Simulation summary

Within r2SCAN+D3(BJ)-ATM, CuAl3P2Se2 (space group P-4m2, no. 115) is found to have a mean atomic volume of 21 Å³ per atom.